Computed values

Q: What does HSE06 give for CaCdOS [P63mc]?
A: The mean electron effective mass is 0.28 electron masses.

Task: estimate the optB86b-vdW result for orthorhombic BeHg2Te3 [Cmc2_1, No. 36].
Answer: mean electron effective mass 0.04 electron masses

Q: What does vdW-DF-cx give for rhombohedral SrCdO2 [R-3m, No. 166]?
A: The mean electron effective mass is 0.26 electron masses.

Q: What does rVV10 give for hexagonal ordered In0.25Al0.75Se [P6_3mc, No. 186] (remark: doubtful)?
A: The mean electron effective mass is 0.44 electron masses.